DFT results

HSE run on near-interface V_O(H)_2 defect in the Al2O3/4H-SiC(0001) stack, 0.8 Å into the amorphous Al2O3 from interface 1, the Si face (0001) of 4H-SiC against Al2O3 (remark: one site in one model; the passivant doesn't stay bonded at the defect; this method missed its lab check) finished: isotropic Si-29 hyperfine coupling of the atom with the most spin (charge state +3) = -325.2 MHz
HSE run on an O vacancy with added H and OH near the interface of SiO2 on the polar faces of 4H-SiC, 0.9 Å into the amorphous SiO2 from interface 1, the Si face, (0001), of 4H-SiC against SiO2 (remark: one site in one model; this method missed its lab check) finished: isotropic Si-29 hyperfine coupling of the atom with the most spin (charge state -1) = -53.0 MHz
HSE run on F_i near the SiO2/Si(001) interface in model 2, 1.3 Å into Si from interface 1, 2 Si bonds at q = +1, 1 Si bonds at q = -1 (remark: one site in one model; the defect moves or rebonds away from this site; this method missed its lab check) finished: isotropic Si-29 hyperfine coupling of the atom with the most spin (charge state 0) = -300.1 MHz
HSE run on an N vacancy with added Cl near the interface of Si2N2O on Si(001), 0.2 Å into the Si from interface 1 (remark: one site in one model; this method missed its lab check) finished: isotropic Si-29 hyperfine coupling of the atom with the most spin (charge state +1) = -182.8 MHz
HSE run on vacant Si site near the interface between a SiO2 overlayer and Si0.75Ge0.25(001) constrained to the in-plane lattice of Si, 2.2 Å into Si0.75Ge0.25 from interface no. 1, site having 1 Ge and 3 Si atoms as bonding partners (remark: one site in one model; the carrier is trapped on other atoms nearby; its rebonding leaves an atom further out short of a bond; this method missed its lab check) finished: isotropic Si-29 hyperfine coupling of the atom with the most spin (charge state -1) = -424.4 MHz